{"formula": "orthorhombic Sc8AsPBi6", "sg": "#71", "xc": "DFT-r2SCAN", "average distance between P and its 6 nearest neighbours [Å]": 2.779}
{"formula": "Mn2Fe3Ga3", "sg": "Pmmm", "case": "neutral Fe vacancy (site 2 of 3), 32-atom cell", "xc": "DFT-PBEsol", "near-Fermi-level density of states (DOS, window half-width ≈ 0.4 eV) [states/eV per atom]": 0.734, "spin polarization P close to the Fermi level [%]": -30.44, "maximum local spin moment [μB]": 2.542}
{"formula": "orthorhombic ScCu2Si", "sg": "#63", "case": "neutral Cu vacancy, 32-atom supercell", "xc": "DFT-PBEsol", "near-Fermi-level density of states (DOS, window half-width ≈ 0.4 eV) [states/eV per atom]": 0.461}
{"formula": "hexagonal La2PdSi3", "sg": "#191", "case": "neutral Pd vacancy, 24-atom supercell", "xc": "HSEsol", "near-Fermi-level density of states (DOS, window half-width ≈ 0.4 eV) [states/eV per atom]": 0.383}
{"formula": "CeAl", "case": "(110) film, about 9 Å thick, with Y for the outermost Ce", "xc": "rVV10", "near-Fermi-level density of states (DOS, window half-width ≈ 0.2 eV) [states/eV per atom]": 2.304, "spin polarization P close to the Fermi level [%]": 43.76, "maximum local spin moment [μB]": 0.714}
{"formula": "ScInN2", "sg": "Pmc21", "xc": "HISS", "calculated largest gap near E_F [eV]": 3.405, "calculated E_LUMO − E_HOMO [eV]": 3.405}
{"formula": "tetragonal SrCaMg8Ge6", "sg": "#139", "xc": "DFT-HSE06", "remark": "doubtful: it includes the strain energy of another functional's geometry", "formation energy referenced to the P4/mmm phases of SrMg4Ge3 and CaMg4Ge3 [meV atom⁻¹]": 1.039}
{"formula": "monoclinic Ga2Al6As5Sb3", "sg": "#8", "case": "neutral antisite Sb on the As sublattice (site 3 of 5), 48 atoms per supercell, pure elements as reference", "xc": "DFT-r2SCAN", "E_f [eV]": 0.74}